Computed values

Within ωB97M-V/SMD//B3LYP-D4, intermediate IM2 in the Si-O bond-breaking reaction of HF2⁻(aq) with the SiO2 model cluster SiF3-OSi(OH)3 (6 further explicit waters, etchant at 1 mol/L, associative path; at this point: adduct) is found to have a Si-O Wiberg bond order (bond to the leaving group) of 0.57, an intrinsic atomic orbital charge on the central Si of 1.98 e and an intrinsic atomic orbital charge on the leaving O of -1.04 e.
Within ωB97M-V/SMD//B3LYP-D4, the second intermediate in the aqueous cleavage of the Si-O bond of Si-OH at a corner of the cage Si4O6, whose other corners bear H (a cluster model of SiO2) by water (helped by H3PO4) (3 further explicit waters, etchant at 1 mol/L, associative path; at this point: adduct) (remark: a structure keeps a stray imaginary mode) is found to have a Si-O Wiberg bond order (bond to the leaving group) of 0.76, an intrinsic atomic orbital charge on the central Si of 1.86 e and an intrinsic atomic orbital charge on the leaving O of -0.90 e.
the first intermediate in the aqueous cleavage of the Si-O bond of Si(CH3)F2-OSiH3 (a cluster model of a low-k organosilicate) by H3PO4 (3 further explicit waters, etchant at 1 mol/L, associative path; at this point: adduct) was studied in ωB97M-V/SMD//B3LYP-D4, where its Si-O Wiberg bond order (bond to the leaving group) equals 0.68, its intrinsic atomic orbital charge on the central Si equals 1.86 e and its intrinsic atomic orbital charge on the leaving O equals -1.00 e.
the third transition state in the aqueous cleavage of the Si-O bond of Si(C6H5)(OH)2-OSiH3 (a cluster model of a low-k film or a silane's monolayer) by water (helped by H3PO4) (3 further explicit waters, etchant at 1 mol/L, associative path; at this point: Si-O breaks and H transfer) was studied in ωB97M-V/SMD//B3LYP-D4, where its Si-O Wiberg bond order (bond to the leaving group) equals 0.38, its intrinsic atomic orbital charge on the central Si equals 1.76 e and its intrinsic atomic orbital charge on the leaving O equals -0.92 e.
the first intermediate in the aqueous cleavage of the Si-O bond of SiF3-OAl(OH)2(H2O) (a cluster model of a silicate of Al) by water (3 further explicit waters, in pure water, associative path; at this point: adduct) was studied in ωB97M-V/SMD//B3LYP-D4, where its Si-O Wiberg bond order (bond to the leaving group) equals 0.78, its intrinsic atomic orbital charge on the central Si equals 1.98 e and its intrinsic atomic orbital charge on the leaving O equals -1.08 e.
the first intermediate in the aqueous cleavage of the Si-O bond of Si(CH2OH)(OH)2-OSiH3 (a cluster model of a low-k film or a silane's monolayer) by HF with H3O⁺ (3 further explicit waters, etchant at 1 mol/L, its parts already together, associative path; at this point: adduct) was studied in ωB97M-V/SMD//B3LYP-D4, where its Si-O Wiberg bond order (bond to the leaving group) equals 0.47, its intrinsic atomic orbital charge on the central Si equals 1.82 e, its intrinsic atomic orbital charge on the leaving O equals -0.99 e and its Si-F Wiberg bond order (new bond) equals 0.48.
Within ωB97M-V/SMD//B3LYP-D4, the intermediate in the aqueous cleavage of the Si-O bond of Si(CH3)3-OH (a cluster model of a low-k organosilicate) by water (helped by H3PO4) (3 further explicit waters, etchant at 1 mol/L, associative path; at this point: adduct) is found to have a Si-O Wiberg bond order (bond to the leaving group) of 0.29, an intrinsic atomic orbital charge on the central Si of 1.51 e and an intrinsic atomic orbital charge on the leaving O of -0.72 e.
the second intermediate in the aqueous cleavage of the Si-O bond of Si-OH at a bridgehead of the cage Si(OSiH2O)3SiH (a cluster model of SiO2) by water (3 further explicit waters, in pure water, associative path; at this point: adduct) was studied in ωB97M-V/SMD//B3LYP-D4, where its Si-O Wiberg bond order (bond to the leaving group) equals 0.66, its intrinsic atomic orbital charge on the central Si equals 1.85 e and its intrinsic atomic orbital charge on the leaving O equals -0.85 e.